{"compound": "TiN(001)/m-HfO2(010)/TiN(001) (+7.5 O/nm²)", "system": "Ti atom (bonded to 4 N at 1.90 to 2.22 Å and 2 O at 2.02 to 2.31 Å; 2.6 Å from the defect's centre; in the electrode's outer plane) at an N vacancy (in the electrode's outer plane) in a stack", "method": "r2SCAN ΔSCF", "remark": "atoms' shifts narrowly missed their lab check; one small model of the interface; includes a wider rearrangement of the stack; atoms move off their sites", "defect-induced shift in the Ti 2p binding energy of the same atom [eV]": -0.58}
{"compound": "TiN(001)/m-ZrO2(010)/TiN(001) (+5.5 O/nm²)", "system": "Ti atom (bonded to 3 O at 1.88 to 2.54 Å and 4 N at 1.97 to 2.38 Å; 2.4 Å from the defect's centre; in the electrode's outer plane) at an N vacancy (in the electrode's outer plane) in a stack", "method": "LAK ΔSCF on r2SCAN geometries", "remark": "atoms' shifts narrowly missed their lab check; one small model of the interface; includes a wider rearrangement of the stack; atoms move off their sites", "defect-induced shift in the Ti 2p binding energy of the same atom [eV]": -0.04}
{"compound": "anatase TiO2", "space_group": "I41/amd", "system": "N substitutional on O complexed with a N substitutional on O, charge +2, atom: Ti with 4 O at 1.87 to 1.91 Å and 2 N at 1.99 to 2.14 Å, 2.0 Å from the defect", "method": "HSE06 ΔSCF on r2SCAN geometries", "remark": "such values missed their lab check, which had only other elements", "Ti 2p BE shift vs. pristine crystal [eV]": -0.85}
{"compound": "tetragonal SrTiO3", "space_group": "I4/mcm", "system": "vacancy of Ti, charge -4, atom: Ti with 6 O at 1.78 to 2.05 Å, 3.9 Å from the defect", "method": "r2SCAN ΔSCF", "remark": "such values missed their lab check, which had only other elements", "Ti 2p BE shift vs. pristine crystal [eV]": -0.46, "initial-state contribution to the Ti 2p core-level shift relative to the perfect crystal [eV]": -0.66, "final-state term of the Ti 2p CLS (referenced to the defect-free bulk) [eV]": 0.20}
{"compound": "orthorhombic Hf0.5Zr0.5O2 between TiN(111) electrodes with 5.6 more O per nm²", "system": "Ti atom (bonded to 5 N at 2.05 to 2.16 Å and 1 O at 2.24 Å; bonded to the added O; 2.3 Å into the electrode from the electrode's outer plane that the polarization points towards) at O on N's site (1.1 Å into the electrode from the electrode's outer plane that the polarization points towards) in a stack", "method": "LAK ΔSCF on r2SCAN geometries", "remark": "atoms' shifts narrowly missed their lab check; one small model of the interface; the oxide has a head-to-head domain wall", "defect-induced shift in the Ti 2p binding energy of the same atom [eV]": 0.08}
{"compound": "MIM capacitor with TiN(001) electrodes, amorphous HfO2 and amorphous SiO2 dielectrics and 1.7 added O per nm²", "system": "Ti atom (bonded to 1 O at 2.02 Å and 5 N at 2.03 to 2.22 Å; bonded to the added O; in the electrode's outer plane against the amorphous HfO2) at interstitial O (2.0 Å into the amorphous HfO2 from the electrode's outer plane) in a stack", "method": "PBEsol ΔSCF on r2SCAN geometries", "remark": "atoms' shifts narrowly missed their lab check; one small model of the interface; includes a wider rearrangement of the stack; atoms move off their sites", "defect-induced shift in the Ti 2p binding energy of the same atom [eV]": 0.44, "Ti 2p ΔBE, initial-state part (with defect minus without, same atom) [eV]": 0.41, "final-state (screening) contribution to the Ti 2p binding energy shift relative to the same atom in the defect-free structure [eV]": 0.03}